Computed values

thermal ALD of Mo3Si on Si-terminated Mo3Si(110) from MoH2Cp2, then SiH3N(CH3)2 (doses: 10 Pa for 2 s then 100 Pa for 10 s, with 5 s purges) was studied in a mean-field microkinetic model on RPBE//rev-vdW-DF2 (worse than guessing on published processes) (remark: this model missed its lab check; growth from the precursor alone may be false; the model has no sink for the precursor's carbon, so any that stays limits growth; no growth of Mo3Si, with solid C favoured; that may be false, as this functional puts deposition too far uphill), where its net Mo GPC at 300 °C equals 0.00 atoms/nm², its net Si GPC at 300 °C equals 0.00 atoms/nm², its net Mo GPC at 400 °C equals 0.00 atoms/nm² and its net Si GPC at 400 °C equals 0.00 atoms/nm². thermal ALD of Mo on Mo(110) from MoCp(CO)2(NO), then H2O2 (doses: 10 Pa for 2 s then 100 Pa for 10 s, with 5 s purges) was studied in a mean-field microkinetic model on r2SCAN+rVV10//rev-vdW-DF2 (worse than guessing on published processes) (remark: this model missed its lab check; the model has no sink for the precursor's carbon, so any that stays limits growth; saturation is unsure, as dense layers rebuild the surface; self-limited growth, with solid MoO2 favoured; the cycles swing, perhaps falsely, and their mean is taken), where its net Mo GPC at 400 °C equals 1.2 atoms/nm². MoSi2 thermal ALD with alternating Mo(CO)6 and Si2H6 pulses, Mo(CO)6 first, on Si-terminated tetragonal MoSi2(112) (doses: 10 Pa for 2 s then 100 Pa for 10 s, with 5 s purges) was studied in a mean-field microkinetic model on r2SCAN+rVV10//rev-vdW-DF2 (worse than guessing on published processes) (remark: this model missed its lab check; the model has no sink for the precursor's carbon, so any that stays limits growth; saturation is unsure, as dense layers rebuild the surface; no growth of MoSi2; that may be false, as this functional puts deposition too far uphill; not yet steady), where its net Mo GPC at 300 °C equals 0.00 atoms/nm² and its net Si GPC at 300 °C equals 0.0093 atoms/nm².